low-density a-InGaZnO4 (ρ = 5.53 g/cm³), O atom (bonded to 1 In, 1 Ga and 2 Zn; 3.11 Å from the defect) at interstitial H (charge -1; as H on metal; nearest metals Zn at 1.6 Å, Zn at 1.7 Å, In at 2.3 Å, Ga at 3.3 Å and Zn at 3.5 Å) by LAK on r²SCAN geometries (remark: such values missed their lab check; a learned potential made the glass; usually not the lowest form at this charge) => quadrupole coupling C_Q of ¹⁷O 2.37 MHz
shorted metal-ferroelectric-metal structure of Pca2_1 HfO2(001) with W(110) as top and bottom electrodes, 4 cation planes thick, bcc W strained to fit the film, abrupt single-domain model, polarization counted from cubic fluorite by r²SCAN+rVV10 (remark: not checked against measurements; rough, as the film has no bulk-like middle) => out-of-plane polarization in the film's middle as a share of the bulk's 112 %
monoclinic HZO (Pc, #7), Fe_{Hf} defect, polar orthorhombic phase, Hf and Zr in alternate (001) planes, charge 0, spin 3, about C1 symmetry, nucleus: O with 1 Hf at 2.04 Å, 1 Fe at 2.07 Å and 1 Zr at 2.15 Å, 2.07 Å from the atom with the most spin by r²SCAN on HSE06 geometries (remark: a lower, rearranged state exists; in a test radical the isotropic part was over 25% off the all-electron value) => isotropic ¹⁷O hyperfine coupling a -12.9 MHz, axial ¹⁷O hyperfine coupling b (A∥ = a + 2b) -2.79 MHz
surface decomposition of SiCl2OCH3* to SiClOCH3* + Cl* on the Si termination of TaSi2(10-12) by RPBE//rev-vdW-DF2 (remark: not checked against measurements) => reaction energy (each species adsorbed separately) 0.33 eV
C vacancy with N in place of Si beside it near the interface of SiO2 on the polar faces of 4H-SiC, 3.8 Å into the 4H-SiC from interface 1, the Si face, (0001), of 4H-SiC against SiO2 by r2SCAN meta-GGA (remark: one site in one model; the defect moves or rebonds away from this site; includes a wider rearrangement of the stack; the same calculation in HSE06 missed its lab check) => transition level above valence band of 4H-SiC (-1/-2) 1.75 eV, transition level above valence band of 4H-SiC (-2/-3) 2.40 eV
an isolated pair of neutral Na and Y atoms, lowest electronic state found by scalar-relativistic r²SCAN => energy of the next electron configuration found above the lowest (1.2 Å apart) 0.63 eV, energy of the next electron configuration found above the lowest (1.3 Å apart) 0.23 eV, energy of the next electron configuration found above the lowest (1.4 Å apart) 0.06 eV, energy of the next electron configuration found above the lowest (1.5 Å apart) 0.02 eV, energy of the next electron configuration found above the lowest (1.6 Å apart) 0.21 eV, energy of the next electron configuration found above the lowest (1.8 Å apart) 0.50 eV
protolytic equilibrium [CuF2(H2O)4] ⇌ H⁺ + [CuF2(OH)(H2O)2]⁻ + H2O in aqueous medium by ωB97M-V/SMD//B3LYP-D4 with 12 explicit outer waters (remark: this method missed its lab check; the method's mean absolute error on like measurements is 1.6 log units; a structure keeps a stray imaginary mode) => pKa at 25 °C 7.7, standard Gibbs energy of reaction at 25 °C 43.7 kJ/mol
polar orthorhombic (Pca21) Hf0.5Zr0.5O2 with Sc on 12.5% of the cation sites and Nb on 12.5% of the cation sites, stress-free, one quasi-random Hf12Zr12Sc4Nb4O64 cell, uniform polarization reversal with oxygen crossing the cation planes, through Pbcm by r²SCAN+rVV10 => mean travel of the anions relative to the cations 0.688 Å, effective charge of an anion over its travel -2.02 e